Computed values

## a-GaZnO (Ga:Zn = 1:5), Zn atom (neighbours O at 1.94, 1.95, 1.98 and 2.02 Å; nearest metal Zn at 2.90 Å; 4.73 Å from the defect) at an O vacancy holding one H (charge 0; as H on metal; the missing O was bonded to 1 Ga and 3 Zn; nearest metals Ga at 1.6 Å, Zn at 2.0 Å, Zn at 2.1 Å, Zn at 2.8 Å and Ga at 3.2 Å)
r2SCAN results
remark: a learned potential made the glass; this form is never the stable one in HSE06
s-projected atomic spin population (PAW sphere): 0.002 electrons
spin-up minus spin-down p occupancy of the atom's PAW sphere: 0.002 electrons
spin-up minus spin-down d occupation in the atom's PAW sphere: 0.001 electrons

## glassy Ga2O3, Ga atom (neighbours O at 1.83, 1.87, 1.87 and 1.88 Å; nearest metal Ga at 2.97 Å; 4.08 Å from the defect) at an O vacancy holding one H (charge 0; as H on metal; the missing O was bonded to 3 Ga; nearest metals Ga at 2.2 Å, Ga at 2.4 Å, Ga at 2.6 Å, Ga at 3.1 Å and Ga at 3.3 Å)
LAK on r2SCAN geometries results
remark: a learned potential made the glass; this form is never the stable one in HSE06
s-projected atomic spin population (PAW sphere): 0.002 electrons
spin-up minus spin-down p occupancy of the atom's PAW sphere: 0.003 electrons
spin-up minus spin-down d occupation in the atom's PAW sphere: 0.001 electrons